Compound & Space group & Theory & Remark & ΔE$_f$ [eV atom⁻¹] \\
\hline
Au2In2SnSb & R3m & SG4 & - & -0.15 \\
Ba$_3$SiO & #74 & HSE & - & -1.27 \\
Ti$_3$IrCo$_2$ & #123 & PET-OMat-S (machine-learned potential) & - & -0.55 \\
Zn$_2$SeTe & #156 & r2SCAN+D4 & doubtful: it includes the strain energy of another functional's geometry & -0.66 \\
LaAu$_4$In$_2$ & #139 & AM05 & doubtful: it includes the strain energy of another functional's geometry & -0.50 \\
KGeAs & P3m1 & PBEsol+D3 & - & -0.32 \\
NbMoSi$_2$ & #156 & HSE & - & -0.36 \\
Ga$_4$TeS$_3$H$_4$ & #1 & PET-OMat-S+D3(BJ) (machine-learned potential) & - & -0.39 \\
LiAgS & #67 & SCAN & - & -0.84 \\
TiAuAl$_2$ & #123 & LDA & - & -0.57 \\
Ag$_2$HgSnSe$_4$ & #121 & r2SCAN+rVV10 & - & -0.26 \\
Cs$_3$KH$_4$ & #65 & GGA-PBEsol & - & -0.19 \\
Hf$_3$TiRh$_4$As$_4$ & #215 & PET-OMAD-S (machine-learned potential) & - & -0.94 \\
SrHfIr2Al & I-4m2 & LDA & - & -0.74 \\
Ta$_4$Pt & #87 & PET-OMat-S (machine-learned potential) & - & -0.27 \\
LiNbOsSn & #216 & rev-vdW-DF2 & - & -0.19 \\